DFT results

tungsten silicide (space group I4/mmm), C interstitial migration, easiest diffusion direction, lying in (001) / RPBE + harmonic transition-state theory on rescaled r2SCAN geometries and vibrations (remark: not checked against measurements; most of the impurity would be trapped at vacancies, so a measured diffusivity would be lower) / log10 diffusivity (m²/s, T = 100 °C): -18.2 / log10 diffusivity (m²/s, T = 400 °C): -13.1 / log10 diffusivity (m²/s, T = 800 °C): -10.8 / diffusion E_a (local Arrhenius slope, 400 °C): 0.85 eV / log10 D_0 (D_0 in m²/s, T = 400 °C): -6.8
Ru2Al3 (space group I4/mmm), Ar interstitial migration, easiest diffusion direction, lying in (001) / PBEsol + harmonic transition-state theory on rescaled r2SCAN geometries and vibrations (remark: not checked against measurements; the small cell strains the interstitial, raising its energy; the small cell strains the saddle, raising its energy; a lower path may have been missed; most of the impurity would be trapped at vacancies, so a measured diffusivity would be lower) / log10 diffusivity (m²/s, T = 100 °C): -14.2 / log10 diffusivity (m²/s, T = 400 °C): -10.9 / log10 diffusivity (m²/s, T = 800 °C): -9.3 / diffusion E_a (local Arrhenius slope, 400 °C): 0.56 eV / log10 D_0 (D_0 in m²/s, T = 400 °C): -6.7